When a neutral vacant Pt site (site 3 of 3) in SrPt3 (R-3m) (calculated in a cell of 36 atoms) is calculated with DFT-HSE06, the near-Fermi-level density of states (DOS, window half-width ≈ 0.4 eV) is 0.428 states/eV per atom.
We ran DFT-r2SCAN on Bi substituting for Sb in Zr5GeSb3 (P63/mcm) (1 in 12) and found that its near-Fermi-level density of states (DOS, window half-width ≈ 0.4 eV) is 0.454 states/eV per atom.
When WSiGe (Cmmm) is calculated with DFT-r2SCAN, the near-Fermi-level density of states (DOS, window half-width ≈ 0.4 eV) is 0.160 states/eV per atom.
When an O-for-N substitution in TiTaN (P3m1) (1 in every 9 substituted) is calculated with DFT-PBEsol, the near-Fermi-level density of states (DOS, window half-width ≈ 0.4 eV) is 0.349 states/eV per atom.
We ran DFT-r2SCAN on Zr2Ti3O5 (C2/m) and found that its near-Fermi-level density of states (DOS, window half-width ≈ 0.4 eV) is 0.404 states/eV per atom and its formation energy referenced to the C2/m phases of TiO and ZrO is 63.30 meV/atom.
When ZrVN2 (P3m1) is calculated with DFT-r2SCAN, the near-Fermi-level density of states (DOS, window half-width ≈ 0.4 eV) is 0.576 states/eV per atom.
We ran DFT-r2SCAN on a Pb-for-Ga substitution in Sr4GaSi3 (Pmm2) (1 in every 4 substituted) (remark: doubtful: the average over energy may be far from the value at the Fermi level itself, and can even change the other way) and found that its near-Fermi-level density of states (DOS, window half-width ≈ 0.4 eV) is 0.305 states/eV per atom.
We ran DFT-PBEsol on a Zr-for-W substitution in WTi2VC4 (R-3m) (1 in every 4 substituted) and found that its near-Fermi-level density of states (DOS, window half-width ≈ 0.4 eV) is 0.368 states/eV per atom.
When MnPd14Ag (P4/mmm) is calculated with DFT-PBEsol, the near-Fermi-level density of states (DOS, window half-width ≈ 0.4 eV) is 1.395 states/eV per atom, the spin polarization near E_F is 5.81 % and the largest on-site spin moment is 3.956 Bohr magnetons.
We ran DFT-r2SCAN on Cu substituting for Rh in V7Rh (Im-3m) (1 in 4) and found that its near-Fermi-level density of states (DOS, window half-width ≈ 0.4 eV) is 1.240 states/eV per atom.
When PdAu3 (Pmm2) is calculated with DFT (LDA), the near-Fermi-level density of states (DOS, window half-width ≈ 0.4 eV) is 0.382 states/eV per atom.
When BaGa2Ge2 (Cmcm) is calculated with DFT-HSE06, the near-Fermi-level density of states (DOS, window half-width ≈ 0.4 eV) is 0.121 states/eV per atom.